Computed values

According to r2SCAN+rVV10, a free-standing (110) slab of tetragonal (P42/nmc) Hf0.5Zr0.5O2 with 6 cation layers (Miller indices referred to a 3.6 × 3.6 × 5.2 Å cell, alternating Hf and Zr planes, 2 HF adsorbed per 26 Å² cell on each surface) (remark: not checked against measurements; it may have no barrier to the lower form; only metastable) has an average bond length d_avg of surface F coordinated to 2 metal atoms of 2.20 Å, a mean net Bader charge of surface F coordinated to 2 metal atoms of -0.77 e, a mean d(M–OH) for surface OH bonded to 2 cations of 2.16 Å and an average Bader charge on surface OH groups coordinated to 2 metal atoms of -0.64 e. At the transition-state theory on HSE06-D3(BJ)//r2SCAN+rVV10 level, the reaction O-H* + Mo(NtBu)2(NMe2)2 → O-Mo(NtBu)2(NMe2)* + HNMe2 (Mo(NtBu)2(NMe2)2 = bis(tert-butylimido)bis(dimethylamido)molybdenum) at a full inhibitor layer of acetylacetone (enol) (bound by Hacac + OH* → C5H7O2* + H2O; 3.6 per nm²) on amorphous Al2O3 surface bearing 7.2 OH groups per nm² (supercell area 1.11 nm², p_gas = 10 Pa) (remark: not checked against measurements; a surface atom is drawn up, over an unknown barrier; an unconfirmed saddle; crowded by its periodic images; one patch of a glass that a learned potential made; the slab has a lower form; with estimated vibrations) shows an Arrhenius activation energy at 250 °C, relative to the adsorbed state of 1.80 eV and a decadic logarithm of the rate coefficient in s⁻¹ for reaction out of the adsorbed state at 250 °C of -7.3.